Computed values

At the PBEsol on HSE06 geometries level, Ca on Sn's site in rutile SnO2 in P42/mnm (charge +1, spin 3/2, about Cs symmetry, nucleus: Sn with 6 O at 1.97 to 2.14 Å, 2.14 Å from the atom with the most spin) (remark: the ground state is unsure; not a gapped ground state in this method; the isotropic part lacks core polarization) shows a Fermi contact term of the ¹¹⁹Sn hyperfine interaction of 59.3 MHz and an anisotropic ¹¹⁹Sn hyperfine coupling constant b (A∥ = a + 2b) of 1.21 MHz.